{"compound": "bare Ir(111) surface", "system": "surface Ir atom (bonded to H and 9 Ir, and to Ge of the adsorbate; 0.1 Å above the adsorbate-free surface's top heavy atom; one of 3 alike) beside reacted GeH4 (split into GeH (on Ir) and 3 × H (on Ir)), adsorbed at an areal density of 0.98/nm²", "method": "RPBE ΔSCF on r²SCAN+rVV10 geometries", "remark": "its lab check passed, but had no case like this; other products may be lower", "core-level Ir 4f7/2 binding energy (from the Fermi level, calibrated to one measured line) [eV]": 60.49, "core-level Ir 4f7/2 binding-energy shift (relative to the substrate's own line) [eV]": -0.32}